First-principles data

cubic yttrium oxide (Ia-3), interstitial O next to interstitial O, charge -1, spin 1/2, about C1 symmetry, nucleus: Y with 7 O at 2.23 to 2.37 Å, 2.26 Å from the atom with the most spin | DD-PBE0 on HSE06 geometries (remark: this charge is never the stable one) | N↑ − N↓ in the atom's Voronoi cell -0.009 electrons
gaseous Cu(acac)(py), name: (acetylacetonato)(pyridine)copper | ωB97X-D3(BJ) | distance from the Cu centre to the nearest ligand O atom 1.902 Å | center-to-ligand d_max(Cu–O) 2.135 Å | r(Cu-N) 1.943 Å | smallest angle subtended at copper by its nitrogen and oxygen neighbours 102 ° | maximum N–Cu–O valence angle 163 ° | θ(O–Cu–O) 95 °